hexagonal rhenium diboride in P6$_3$/mmc was studied in r²SCAN + SOC (remark: not checked against measurements), where its a-axis Drude plasma energy squared equals 19.9 eV² and its (ħω_p,c)² equals 72.4 eV².

Within DFT-r2SCAN, beta-AgLi in Pm$\bar{3}$m (remark: not checked against measurements) is found to have a (ħω_p)² of 59.8 eV².